A Zn atom (bonded to 4 O; 2.95 Å from the defect) at interstitial H (charge -1; as H on metal; nearest metals Zn at 1.7 Å, Zn at 1.8 Å, Zn at 2.9 Å, Zn at 3.0 Å and Ga at 3.1 Å) in amorphous Ga-Zn oxide (Ga:Zn = 1:5) was studied in LAK on r2SCAN geometries (remark: such values missed their lab check; a learned potential made the glass; usually not the lowest form at this charge), where its ⁶⁷Zn quadrupole coupling C_Q (eQV_zz/h) equals -21.7 MHz.
Within LAK on r2SCAN geometries, a Zn atom (bonded to 4 O; 3.67 Å from the defect) at an O vacancy holding one H (charge -1; as H on metal; the missing O was bonded to 2 Ga and 1 Zn; nearest metals Ga at 1.5 Å, Ga at 1.5 Å, Zn at 2.0 Å, Zn at 3.8 Å and In at 3.8 Å) in amorphous-phase InGaZnO4 (remark: such values missed their lab check; a learned potential made the glass; metals trap two of the electrons, and in HSE06 such forms are almost never as stable as charge +1) is found to have a ⁶⁷Zn quadrupole coupling C_Q (eQV_zz/h) of 30.7 MHz.
Within r2SCAN meta-GGA, a Zn atom (bonded to 4 O; 3.48 Å from the defect) at an O vacancy holding one H (charge -1; as H on metal; the missing O was bonded to 2 In and 2 Zn; nearest metals In at 2.0 Å, Zn at 2.0 Å, In at 2.1 Å, Zn at 2.3 Å and Ga at 3.4 Å) in amorphous indium gallium zinc oxide with an atomic ratio of In:Ga:Zn = 2:1:2 (remark: such values missed their lab check; a learned potential made the glass; it may ionize in a larger cell; metals trap two of the electrons, and in HSE06 such forms are almost never as stable as charge +1) is found to have a ⁶⁷Zn quadrupole coupling C_Q (eQV_zz/h) of 17.6 MHz and an EFG asymmetry parameter η of 0.22.
A Zn atom (bonded to 4 O; 2.39 Å from the defect) at two interstitial H from a split H2 (charge 0; as one H on metal and a hydroxyl; the metals nearest to either H are Zn at 1.7 Å, Zn at 1.7 Å, Zn at 2.3 Å, Zn at 2.4 Å and Zn at 2.6 Å) in amorphous In-Zn oxide (In:Zn = 1:5) was studied in r2SCAN meta-GGA (remark: such values missed their lab check; a learned potential made the glass), where its ⁶⁷Zn quadrupole coupling C_Q (eQV_zz/h) equals 19.2 MHz and its EFG asymmetry parameter η equals 0.13.
A Zn atom (bonded to 4 O; 3.53 Å from the defect) at an O vacancy (charge +2; the missing O was bonded to 1 Ga and 3 Zn; nearest metals Ga at 2.1 Å, Zn at 2.4 Å, Zn at 2.4 Å, Zn at 2.6 Å and Zn at 3.3 Å) in non-crystalline Ga-Zn oxide of metal composition Ga:Zn = 1:2 was studied in LAK on r2SCAN geometries (remark: such values missed their lab check; a learned potential made the glass; includes a lasting rearrangement of the glass), where its ⁶⁷Zn quadrupole coupling C_Q (eQV_zz/h) equals 25.5 MHz.
A Zn atom (bonded to 4 O; 2.35 Å from the defect) at interstitial H (charge +1; as a hydroxyl; nearest metals Zn at 2.3 Å, Zn at 2.5 Å, In at 2.6 Å, In at 2.9 Å and Zn at 2.9 Å) in amorphous In-Zn oxide (In:Zn = 1:3) was studied in HSE06 on r2SCAN geometries (remark: such values missed their lab check; a learned potential made the glass; includes a lasting rearrangement of the glass), where its ⁶⁷Zn quadrupole coupling C_Q (eQV_zz/h) equals 25.7 MHz.
A Zn atom (bonded to 4 O; to 5 O without the defect; 2.44 Å from the defect) at an O vacancy (charge 0; the missing O was bonded to 1 Ga and 3 Zn; nearest metals Ga at 1.6 Å, Zn at 1.7 Å, Zn at 1.9 Å, Zn at 2.4 Å and Zn at 3.4 Å) in amorphous indium gallium zinc oxide with an atomic ratio of In:Ga:Zn = 2:1:3 was studied in LAK on r2SCAN geometries (remark: such values missed their lab check; a learned potential made the glass), where its ⁶⁷Zn quadrupole coupling C_Q (eQV_zz/h) equals -19.5 MHz.
Within r2SCAN meta-GGA, a Zn atom (neighbours O at 1.94, 1.94 and 1.98 Å; H at 1.81 Å; nearest metal Zn at 2.73 Å; 1.81 Å from the defect) at an O vacancy holding one H (charge +1; as H on metal; the missing O was bonded to 4 Zn; nearest metals Zn at 1.9 Å, Zn at 1.9 Å, Zn at 2.0 Å, Zn at 2.5 Å and Zn at 3.5 Å) in non-crystalline In-Zn oxide of metal composition In:Zn = 1:2 (remark: such values missed their lab check; a learned potential made the glass; the sign means little, as η is near 1) is found to have a ⁶⁷Zn quadrupole coupling C_Q (eQV_zz/h) of 15.4 MHz and an EFG asymmetry parameter η of 0.88.
A Zn atom (bonded to 4 O; 2.88 Å from the defect) at interstitial H (charge -1; as a hydroxyl; nearest metals Zn at 2.3 Å, Ga at 2.4 Å, Zn at 2.9 Å, Ga at 2.9 Å and Ga at 3.1 Å) in non-crystalline Ga-Zn oxide of metal composition Ga:Zn = 2:1 was studied in LAK on r2SCAN geometries (remark: such values missed their lab check; a learned potential made the glass; metals trap two of the electrons; includes a lasting rearrangement of the glass), where its ⁶⁷Zn quadrupole coupling C_Q (eQV_zz/h) equals -26.1 MHz.
A Zn atom (bonded to 4 O; 2.96 Å from the defect) at an O vacancy with one H 2.8 Å away (charge -1; as H on metal; the missing O was bonded to 1 In, 1 Ga and 2 Zn; the metals nearest to the vacant site are Ga at 1.5 Å, In at 1.8 Å, Zn at 2.7 Å, Zn at 2.9 Å and Zn at 3.0 Å) in amorphous indium gallium zinc oxide with an atomic ratio of In:Ga:Zn = 3:1:2 was studied in r2SCAN meta-GGA (remark: such values missed their lab check; a learned potential made the glass; it may ionize in a larger cell; metals trap two of the electrons, and in HSE06 such forms are almost never as stable as charge +1), where its ⁶⁷Zn quadrupole coupling C_Q (eQV_zz/h) equals 28.7 MHz and its EFG asymmetry parameter η equals 0.35.
A Zn atom (bonded to 4 O; 3.13 Å from the defect) at an O vacancy holding two H (charge 0; as two H on metals; the missing O was bonded to 1 In and 2 Ga; nearest metals Ga at 2.0 Å, In at 2.1 Å, Ga at 2.5 Å, In at 3.0 Å and Ga at 3.4 Å) in amorphous indium gallium zinc oxide with an atomic ratio of In:Ga:Zn = 2:3:1 was studied in LAK on r2SCAN geometries (remark: such values missed their lab check; a learned potential made the glass), where its ⁶⁷Zn quadrupole coupling C_Q (eQV_zz/h) equals 27.2 MHz.
Within r2SCAN meta-GGA, a Zn atom (bonded to 4 O; 2.10 Å from the defect) at an O vacancy with one H 3.3 Å away (charge -1; as H on metal; the missing O was bonded to 2 Ga and 1 Zn; the metals nearest to the vacant site are In at 1.5 Å, Ga at 1.8 Å, Zn at 2.1 Å, In at 3.2 Å and Ga at 3.3 Å) in amorphous In-Ga-Zn oxide (In:Ga:Zn = 1:2:1) (remark: such values missed their lab check; a learned potential made the glass; metals trap two of the electrons, and in HSE06 such forms are almost never as stable as charge +1) is found to have a ⁶⁷Zn quadrupole coupling C_Q (eQV_zz/h) of -34.1 MHz and an EFG asymmetry parameter η of 0.06.
A Zn atom (bonded to 4 O; 3.55 Å from the defect) at an O vacancy holding one H (charge +1; as H on metal; the missing O was bonded to 3 Ga; nearest metals Ga at 1.8 Å, Ga at 1.8 Å, Ga at 3.3 Å, Ga at 3.4 Å and Ga at 3.4 Å) in amorphous indium gallium zinc oxide with an atomic ratio of In:Ga:Zn = 1:3:2 was studied in LAK on r2SCAN geometries (remark: such values missed their lab check; a learned potential made the glass), where its ⁶⁷Zn quadrupole coupling C_Q (eQV_zz/h) equals 13.4 MHz.
A Zn atom (bonded to 4 O at 1.90 to 2.06 Å) in amorphous indium gallium zinc oxide with an atomic ratio of In:Ga:Zn = 1:1:2 (pristine, quenched model 7) was studied in r2SCAN meta-GGA (remark: such values missed their lab check; a learned potential made the glass), where its ⁶⁷Zn quadrupole coupling C_Q (eQV_zz/h) equals 21.6 MHz and its EFG asymmetry parameter η equals 0.80.
Within r2SCAN meta-GGA, a Zn atom (bonded to 4 O at 1.93 to 2.04 Å) in amorphous indium gallium zinc oxide with an atomic ratio of In:Ga:Zn = 1:3:6 (pristine, quenched model 6) (remark: such values missed their lab check; a learned potential made the glass) is found to have a ⁶⁷Zn quadrupole coupling C_Q (eQV_zz/h) of 17.4 MHz and an EFG asymmetry parameter η of 0.42.
Within HSE06 on r2SCAN geometries, a Zn atom (bonded to 4 O at 1.94 to 2.05 Å) in non-crystalline Ga-Zn oxide of metal composition Ga:Zn = 1:1 (pristine, quenched model 8) (remark: such values missed their lab check; a learned potential made the glass) is found to have a ⁶⁷Zn quadrupole coupling C_Q (eQV_zz/h) of 19.4 MHz.